DFT results

Compound  Space group  measured  Method  Result
TiTa2  P-3m1, trigonal  -  DFT (r2SCAN)  D_calc 12.78 g/cm3; cohesion energy 6.81 eV atom⁻¹; electronic DOS g(EF) 1.272 per eV per atom
TiH2  P-62m  TiH2 (phase not stated): density = 3.8 g/cm³, cohesive energy = 3.59 eV per atom  DFT (r2SCAN)  D_calc 4.00 g/cm3; ΔE vs. competing phases 162 meV/atom; cohesion energy 3.50 eV atom⁻¹; electronic DOS g(EF) 0.37 per eV per atom
TlIn2Cl3  Cmcm, orthorhombic  -  vdW-DF-cx  D_calc 5.25 g/cm3
Cs2SnP2  Ibam, orthorhombic  -  r²SCAN+rVV10  D_calc 4.05 g/cm3; cohesion energy 2.95 eV atom⁻¹
Tm3ScTe6  C2/m, monoclinic  -  DFT (r2SCAN)  D_calc 6.64 g/cm3; ΔE vs. competing phases 3 meV/atom
RhB  P6_3/mmc, hexagonal  -  r²SCAN+rVV10  D_calc 9.41 g/cm3; ΔE vs. competing phases -68 meV/atom; cohesion energy 6.50 eV atom⁻¹; electronic DOS g(EF) 0.13 per eV per atom
SrNiF6  R-3, rhombohedral  -  r²SCAN+U  D_calc 4.55 g/cm3; ΔE vs. competing phases -96 meV/atom
ZnSc2Se4  Pnma  -  DFT (r2SCAN)  D_calc 4.70 g/cm3; ΔE vs. competing phases 35 meV/atom; cohesion energy 4.42 eV atom⁻¹
ZrTe3  Pmmn, orthorhombic  ZrTe3 (P21/m): density = 6970 kg/m³  r²SCAN+D4  D_calc 6.50 g/cm3; ΔE vs. competing phases -5 meV/atom; electronic DOS g(EF) 0.30 per eV per atom
KAg2VS4  I-42m  -  r²SCAN+rVV10  D_calc 3.95 g/cm3; ΔE vs. competing phases 19 meV/atom; cohesion energy 3.83 eV atom⁻¹
BaTiF6  R-3m, rhombohedral  -  DFT (r2SCAN)  D_calc 4.34 g/cm3; ΔE vs. competing phases -96 meV/atom; cohesion energy 5.47 eV atom⁻¹
BPS4  I222, orthorhombic  density = 1.98 g/cm³ (α, orthorhombic, experimental, not X-ray)  r²SCAN+rVV10  D_calc 2.17 g/cm3; cohesion energy 4.05 eV atom⁻¹